Calculated properties

Compound & Symmetry & Functional & Result \\
\hline
Co$_3$Mn$_2$Ge & P$\bar{3}$m1 & r²SCAN & r.m.s. velocity on the Fermi surface 2.90 10⁵ m/s; ω$_p$,a 2.83 eV; ω$_p$ (E ∥ b) 2.83 eV; Drude plasma frequency for E ∥ c 3.07 eV \\
C11b PdZr$_2$ & - & r²SCAN & elongation of the Wulff shape 1; flatness of the Wulff construction 1.15; area-weighted mean surface energy from the Wulff construction 1.70 J m⁻²; E$_{form}$ (5 nm NP) -0.219 eV/atom; Wadell sphericity of the Wulff polyhedron 0.94 \\